First-principles data

magnesium on an indium arsenide (001) substrate was studied in r2SCAN with HSE06 band edges (remark: this method failed a lab check: a barrier's change between two contacts on one III–V crystal; this method failed a lab check: a barrier's change between two nitrides or other such compounds on Si or Ge), where its n-type SBH equals -0.72 eV and its p-type SBH equals 0.97 eV.
Within r2SCAN+rVV10, P63/mmc Zn(0001) on R-3m GeSb2Te4(0001) (remark: this method failed a lab check: work of separation) is found to have an ideal work of separation (W_sep) of 0.48 J/m2.
Within DFT (r2SCAN), Ru2Si on a silicon(110) substrate, with segregated Er is found to have a specific interface energy γi of -0.78 J/m2.
Within r2SCAN with HSE06 band edges, Sc3In on a gallium nitride (0001) substrate (remark: this method failed its lab check) is found to have an n-type SBH of 0.70 eV and a p-type SBH of 2.46 eV.
(101)-oriented NiGe contact on (111)-oriented germanium, with bismuth substituted for germanium at the interface (incorporated dose: 1.79x10^14 at/cm2) was studied in hybrid DFT (HSE06) (remark: an idealized interface; the same calculation in r2SCAN failed its lab check), where its ΦBn equals 0.52 eV and its Schottky barrier height for holes equals 0.23 eV.
Within r2SCAN with HSE06 band edges, a crystalline Re3Hf gate on a-ZrO2 (remark: a learned potential made the glass; doubtful) is found to have a p-type SBH of 3.954 eV.
a crystalline Ta3W gate on a-HfSiO4, with 2 O/nm² at the interface was studied in r2SCAN with HSE06 band edges (remark: a learned potential made the glass; doubtful), where its p-type SBH equals 4.461 eV.
a platinum silicide (100)/indium arsenide (110) junction was studied in r2SCAN+rVV10 (remark: this method failed a lab check: work of separation), where its ideal work of separation (W_sep) equals 1.70 J/m2.